Calculated properties

CH$_{3}$N(C)CHCH$_{2}$* on Al/Co-terminated CoAl(110) was studied in r2SCAN+rVV10//rev-vdW-DF2 (remark: the same calculation in rev-vdW-DF2 missed its lab check; the slab's lower magnetic state isn't used), where its formation energy taking CH$_{4}$(g), NH$_{3}$(g) and H$_{2}$(g) as reference states equals 4.37 eV.